Computed values

Be₅Hf [P6/mmm]; PET-OMAD-S (machine-learned potential); mean atomic volume 10.1 Å^3/atom
WSeTe, two-dimensional (2D) nanosheet, +2.4% biaxial strain in its plane; DFT (PBEsol) (remark: doubtful); electron affinity 4.19 eV
Hf₂SnSiO₈ [I-4m2], -1% biaxial strain in the (001) plane; MACE-MPA-0 (machine-learned potential); mean atomic volume 12.1 Å^3/atom
Cd2PI [R3m], -1% biaxial strain in the (0001) plane; DFT-LDA; lowest zone-center optical phonon frequency (negative if imaginary) 30.22 1/cm